When substitutionally Ta-doped Zn2SnO4 (P4122) (12.5% of Zn sites, 3.1×10²¹ cm⁻³) (periodic array of neutral dopants, site beside 6 O, at the undoped r2SCAN lattice, site symmetry 1, no spin-orbit coupling) is calculated with HSE06 on r2SCAN geometries (remark: not checked against measurements), the average majority-spin Ta d-level energy in the conduction band above the valence-band edge is 6.46 eV, the E_min(Ta d, majority spin, CB) − E_VBM is 6.20 eV, the top of the tantalum d level, majority spin, in the conduction band, above the valence band edge is 6.85 eV, the filling of the majority-spin Ta d level in the conduction band is 0.0 % and the localization on Ta of the majority-spin Ta d level in the CB is 50 %.